We ran optB88-vdW on Zr<sub>3</sub>Ir<sub>6</sub>FeCo<sub>2</sub> (space group C2/m, No. 12) (remark: not the ground state; doubtful: it includes the strain energy of another functional's geometry) and found that its energy of mixing from ZrIr2Co and ZrIr2Fe in the P4/mmm structure is -1.727 meV/atom.